Q: What does DFT-r2SCAN give for a C dangling bond (backed by three C, a C on a Si site of the top layer) with added NH2 near the interface of SiO2 on the polar faces of 4H-SiC (model 4) (1.1 Å into the 4H-SiC from interface 1, the Si face, (0001), of 4H-SiC against SiO2) (remark: one site in one model; a lower structure may be missing; the defect moves or rebonds away from this site; its depth differs with its charge; the same calculation in HSE06 missed its lab check)?
A: The transition level above valence band of 4H-SiC (+1/0) is 0.33 eV.